crystal  symmetry  system  theory  lowest zone-center optical phonon frequency (negative if imaginary) [cm⁻¹]
SrCu2Sn2  C2/m  +2% uniaxial strain along [001]  PET-MAD-S 1.6 (machine-learned potential)  79.70